Calculated properties

hybrid DFT (HSE06) run on FeSi-type RuSi (#198), Sb_Si (remark: an unsure finite-size correction; a level near a band edge may be too shallow; spin-orbit coupling matters here, and is left out; a less sure level; this method missed its lab check) finished: transition level ε(1+/0) measured from the VBM = 0.42 eV, transition level ε(1+/0) measured down from the CBM = 0.33 eV
DFT (r2SCAN) run on wurtzite Al₀.₇₅Sc₀.₂₅N co-doped with Mg (8.33% of cation sites) and Zr (8.33% of cation sites), σ = 0, monodomain, single SQS configuration, Al₂₈Sc₁₂Zr₄Mg₄N₄₈ (remark: not checked against measurements) finished: e33 = 2.63 C/m2, e31 = -0.72 C/m2, e15 = -0.25 C/m2, e31,f piezoelectric coefficient of a substrate-clamped film = -2.48 C/m2
r2SCAN ΔSCF on HSE06 geometries run on amorphous InGaZn₄O₇ capped with amorphous Al₂O₃, O atom (bonded to 3 Al at 1.79 to 1.87 Å; 2.1 Å from the defect's centre; 2.0 Å into the amorphous Al2O3 from the interface) at an O vacancy with added 2 H (charge +2; 1.2 Å into the amorphous Al2O3 from the interface) in a stack (remark: atoms' shifts narrowly missed their lab check; one small model of the interface; includes a wider rearrangement of the stack; includes this model's interface dipole) finished: O 1s core-level shift with respect to the mean binding energy in the interior of a-InGaZn₄O₇ without the defect = 0.91 eV
ωB97M(2)//PBE0-D3(BJ) run on gas-phase reaction Zn(OEt)2 + HF → ZnF(OEt) + EtOH (remark: not checked against measurements) finished: ΔH_298K for the reaction = -30.1 kJ mol⁻¹
ωB97M(2)//PBE0-D3(BJ) run on gas-phase reaction GaEt3(SMe2) → GaEt3 + Me2S (remark: this method missed its lab check) finished: BDE_298 = 58.2 kJ mol⁻¹
r2SCAN+rVV10 run on h-BN-like Al₀.₇₅Sc₀.₂₅N with 8.33% Y substitution on the cation sublattice, layers constrained to be planar, wz (0001) in-plane lattice, ε∥ = -1%, 1 SQS, Al₃₂Sc₁₂Y₄N₄₈ (remark: not checked against measurements) finished: a-axis lattice constant = 3.251 Å, c lattice parameter = 4.623 Å
rev-vdW-DF2 run on H penetration TS at IrAl(110) (Al/Ir-terminated), end states: most stable surface site and most stable subsurface site down to 2.15 Å, moving atom: the most weakly adsorbed of 5 H per cell (9.8 nm⁻²), others remain adsorbed (remark: the saddle leads to a state with another adatom moved) finished: magnitude of the largest host-atom displacement from all H in the simulation cell = 0.32 Å, total host strain energy E_strain from all H atoms in the cell = 0.53 eV
DFT (r2SCAN) run on amorphous mixed oxide of indium, gallium and zinc in the atomic proportions 1:2:1, In atom (neighbours O at 2.11, 2.13, 2.17, 2.17, 2.23 and 2.36 Å; nearest metal Zn at 2.92 Å; 5.3 Å from the defect) at an O vacancy (charge +1; the missing O was bonded to 2 In and 1 Ga; nearest metals Ga at 1.9 Å, In at 2.2 Å, In at 2.3 Å, Zn at 2.9 Å and In at 3.7 Å) (remark: a learned potential made the glass; this form is never the stable one in HSE06) finished: s-like net spin within the atom's PAW radius = 0.002 electrons, p-projected spin density integrated over the atomic PAW sphere = 0.002 electrons, l = 2 spin population in the atom's PAW augmentation sphere = 0.001 electrons